DFT results

We ran RPBE//rev-vdW-DF2 on the reaction Ru(C6H6)(tmm)(g) + 4 (CH3)2NNH2(g) → Ru(s) + C6H6(g) + 4 CH3NCH2(g) + 4 HCN(g) + 7 H2(g) (tmm: trimethylenemethane) (remark: this method missed its lab check, putting depositions too far uphill) and found that its ΔE_elec of reaction is 4.03 eV, its ΔG_rxn (200 °C, each gas at 1 bar) is -5.56 eV, its ΔG_rxn (300 °C, each gas at 1 bar) is -7.14 eV and its ΔG_rxn (400 °C, each gas at 1 bar) is -8.75 eV. When a Co dopant on an Al site in monoclinic AlCu [C2/m] (Al 2d site, unit cell with β = 125°) is calculated with PBEsol + defect scattering theory (remark: not checked against measurements; it's magnetic in only some functionals), the average residual resistivity per at.% over crystal directions, dilute limit is 14.6 μΩ cm per at.%.